Simulation summary

a near-interface Si vacancy in a pseudomorphic Si0.5Ge0.5/Si(001) heterostructure (3.5 Å into the Si0.5Ge0.5 from interface 1, at a site bonded to 2 Ge + 2 Si) was studied in HSE06 (remark: one site in one model), where its integrated spin density in charge state -1 equals 1 μ_B, its shortest interatomic distance across the vacant site, Si-Ge, for charge state q = -1 equals 2.78 angstrom and its peak single-atom spin from Hirshfeld population analysis, on Si, in the -1 charge state equals 0.24 μ_B.
a free pair of neutral zinc and lead atoms (lowest electronic state found, spin-unrestricted) was studied in scalar-relativistic r²SCAN, where its ⟨S**2⟩ at r = 0.35 Å equals 3.02, its ⟨S**2⟩ at r = 0.4 Å equals 2.36, its ⟨S**2⟩ at r = 0.45 Å equals 0.00, its ⟨S**2⟩ at r = 0.5 Å equals 0.00, its ⟨S**2⟩ at r = 0.6 Å equals 0.00 and its ⟨S**2⟩ at r = 0.7 Å equals 0.00.
Within r²SCAN+rVV10, aniline adsorbed on bare TiN(111), ending in Ti (coverage 1.08 per nm², intact) (remark: this method missed its lab check; the slab's magnetism is unchecked; the slab's magnetism is probably much exaggerated) is found to have an adsorption energy E_ads (negative = exothermic) of -4.36 eV.
Within rev-vdW-DF2, the band of the antisymmetric N-C stretch of CH3 bonded to N (mixed with the rock of CH3 bonded to N; 2 modes per cell) at the reacting site after the step Si-H* + HfCp(NMe2)3 → Si-Hf(C5H5)(NMe2)2* + HNMe2 on dimerized Si(100) slab (2×1 reconstruction, one terminal H per dimer atom) (1.2 nm² cell) (remark: the product may have lower forms) is found to have an average interatomic distance in the bonds that stretch of 1.453 angstrom.
An O atom (in C4H10AlO; bonded to C and Al, and to Si of the surface) of reacted AlMe2(OiPr) (split into C4H10AlO (on Co and Si) and CH3 (on Si)) on clean CoSi2(111) surface with Si–Co–Si trilayer termination (coverage 0.91 per nm²) was studied in PBEsol ΔSCF on r²SCAN+rVV10 geometries (remark: not checked against measurements; other products may be lower), where its core-level O 1s binding-energy shift (relative to O bonded to C and Al in gaseous AlMe2(OiPr), after adding the adsorbate-free surface's work function) equals 0.81 eV.
Within r2SCAN, a substitutional Zn dopant in cubic diamond (carbon) (in its lowest form at each charge) (remark: the spin is unsure) is found to have a trap level Et − Ev (0/-1) of 1.55 eV, a d(ET − EV)/dp, 0/-1 level of 1 meV/GPa and a pressure coefficient of the energy separation from the (0/-1) level up to the CBM of 4 meV/GPa.
Within HSE06 on r²SCAN geometries, a Zn atom (bonded to 5 O; 2.76 Å from the defect) at interstitial H (charge -1; as a hydroxyl; nearest metals Ga at 2.4 Å, Ga at 2.5 Å, Zn at 2.8 Å, Ga at 2.9 Å and Ga at 3.1 Å) in amorphous InGaZnO4 (remark: such values missed their lab check; a learned potential made the glass; metals trap two of the electrons, and in HSE06 such forms are almost never as stable as charge +1) is found to have a ⁶⁷Zn quadrupole coupling C_Q (eQV_zz/h) of 9.2 MHz.
The complex formed by an interstitial F atom and an interstitial F atom in alpha-quartz silica [P3221, no. 154] (charge -1, spin 1/2, about C1 symmetry, nucleus: F with 1 Si at 1.66 Å, part of the defect, 3.49 Å from the atom with the most spin) was studied in PBEsol on HSE06 geometries (remark: this charge is never the stable one; HSE06, which gave the structure, may spread the hole too far; in a test radical the isotropic part was over 25% off the all-electron value), where its isotropic ¹⁹F hyperfine coupling constant equals -0.39 MHz and its ¹⁹F axial hyperfine parameter (A∥ − a_iso)/2 equals 42.7 MHz.
HfCuGe2 [P4/nmm, no. 129] (r2SCAN structure) was studied in HSE06, where its (ρ₀λ)_a, constant mean free path equals 11.6 ×10⁻¹⁶ Ω m², its resistivity–mean free path product for transport along c, constant-λ approximation equals 21.2 ×10⁻¹⁶ Ω m² and its ρλ product (constant mean free path, from the direction-averaged conductivity) equals 13.7 ×10⁻¹⁶ Ω m².
Within DD-r²SCAN, Rh on Al's site in α-Al2O3 [R-3c] (net spin 2 μB at charge +2 and 1 μB at charge +1) is found to have a trap level Et − Ev (+2/+1) of 1.08 eV and a trap depth Ec − Et (+2/+1) of 9.07 eV.
Within LDA, wurtzite-type GaN with scandium substituted on 50% of the cation sites ((0001) film at -2% biaxial strain, one quasi-random Ga24Sc24N48 cell) (remark: not checked against measurements) is found to have an ε11^S (static, ⊥ c) of 11.18 and a static dielectric constant along c at fixed strain of 14.13.
Within rev-vdW-DF2, As substituting for Te in free-standing monolayer 2H-MoTe2 (remark: such values missed their lab check) is found to have a trap level Et − Ev (+1/0) of -0.28 eV, a trap depth Ec − Et (+1/0) of 1.39 eV, a Fermi-level position of the +1/0 charge-state transition, with the vacuum level as zero of -5.36 eV, a trap level Et − Ev (0/-1) of 0.33 eV, a trap depth Ec − Et (0/-1) of 0.78 eV and a Fermi-level position of the 0/-1 charge-state transition, with the vacuum level as zero of -4.75 eV.
A C atom (bonded to 2 H, C and Ru; one of 2 alike) of intact adsorbed tricarbonyl(2,3-dimethylbutadiene)ruthenium on (-111)-oriented monoclinic HfO2 after surface hydroxylation (2.3 × 10¹⁴ terminal and 2.3 × 10¹⁴ bridging OH groups/cm²) (coverage 0.76 per nm²) was studied in r²SCAN on r²SCAN+rVV10 geometries, where its atoms-in-molecules (AIM) charge on C in the ground state equals -0.20 e, its Bader atomic charge q(C) in the core-hole final state, hole charge counted equals -1.19 e and its adsorbate's uptake of Bader electrons in response to core ionisation (overstates the charge transfer) equals 0.07.
Within B3LYP-D4/C-PCM, the third transition state in the aqueous cleavage of the Si-O bond of SiF3-OB(OH)3⁻ (a cluster model of borosilicate glass) by OH⁻ (3 further explicit waters, etchant at 1 mol/L, associative path; at this point: 2 H transfers) (remark: continuum solvation is poor at so high a charge) is found to have a Si–O_LG distance (LG: leaving group) of 1.773 angstrom and an imaginary-mode frequency νi (magnitude) of 777 cm-1.
Within transition-state theory on optB88-vdW//r²SCAN+rVV10, the reaction N-H* + MoO2Cl2 → N-MoO2Cl* + HCl at a full inhibitor layer of benzenethiol (bound by PhSH + NH2* → C6H5S* + NH3; 3.4 per nm²), less one molecule per cell, on non-crystalline Si3N4 with 4.3 surface NH2 and 4.3 surface NH per square nanometer (1.16 nm² cell, gas at 10 Pa) (remark: not checked against measurements; its edge-sharing tetrahedra may be unusually reactive; one patch of a glass that a learned potential made; other bonds change too; the slab has a lower form; with estimated vibrations) is found to have a log10(r_net / s⁻¹) per site at 250 °C, competing reactions neglected of -1.9, a log10(r_net / s⁻¹) per site at 400 °C, competing reactions neglected of -1.5 and a log10(r_net / s⁻¹) per site at 550 °C, competing reactions neglected of -1.2.
Within HSE06 on r²SCAN geometries, an In atom (bonded to 6 O at 2.15 to 2.36 Å) in amorphous indium gallium zinc oxide with an atomic ratio of In:Ga:Zn = 2:2:1 (defect-free, quenched sample 7) (remark: such values missed their lab check, which had only other elements; a learned potential made the glass) is found to have an indium-115 quadrupolar coupling C_Q of 106 MHz.